{"compound": "ZnTe", "space_group": "F-43m", "system": "Bi substituting for Te, 1 in 16", "method": "PBE+D3(BJ)", "calculated widest band gap in the vicinity of the Fermi level [eV]": 1.104, "calculated electronic gap between occupied and empty levels [eV]": 0.000, "measured": "undoped ZnTe (cubic, F-43m): band gap 2.26 eV (300 K)"}
{"compound": "Ga8Te3Se3S2", "space_group": "Pm, no. 6", "method": "r2SCAN+D3(BJ)", "CBM effective mass [mₑ]": 0.19}
{"compound": "rock-salt PbTe", "space_group": "Fm-3m, no. 225", "system": "(0 0 1) surface, 19.3 Å film", "method": "HSE06@PBE", "valence band maximum below the vacuum level [eV]": 4.82, "measured": "PbTe (Fm-3m): ionisation energy 5 eV (photoemission threshold)"}
{"compound": "Hg2Zn2Se2TeS", "space_group": "R3m, no. 160", "method": "HSE03", "remark": "doubtful: it includes the strain energy of another functional's geometry", "mixing enthalpy with respect to R3m HgZnSeTe and R3m HgZnSeS [meV/atom]": 19.58}